DFT results

Formula	Space group	Case	Theory	Result
Ga4P2SbAs	Pm	-	PBEsol	cell volume per atom 23 Å³/atom
monoclinic intermetallic CaPd6In6	C2/m, #12	neutral v_{Pd} center (site 1 of 2), pure-element reservoirs, 26-atom supercell	SevenNet-l3i5 (machine-learned potential)	defect formation enthalpy ΔHf 1.2 eV
orthorhombic GaAl3SbPAs2	Amm2, #38	-	vdW-DF3-opt2	hole eff. mass (directional harmonic avg.) 0.161 m₀
Mn6FeCo5	Immm	-	vdW-DF-C09	density of states within about 0.4 eV of the Fermi energy 0.983 states/eV per atom; spin polarization near EF 69.52 %; largest local magnetic moment (spin contribution) 2.600 μ_B